DFT results

* AcBr2I in Cmcm, (100) face, t_film = 9.6 Å: DFT-HSE06 calculated smallest direct gap 3.900 eV
* SrTiF6, (110) slab, slab thickness of about 9 Å, surface indexed in the ordered cell: DFT-HSE06 calculated smallest direct gap 5.254 eV
* ScInS3 in P21/m: HSE06+D3 calculated smallest direct gap 2.937 eV, hole mass (harmonic mean over directions) 0.707 m_e
* CdInPSe in R3m, (11-20) face, t_film = 6.3 Å: vdW-DF calculated smallest direct gap 1.332 eV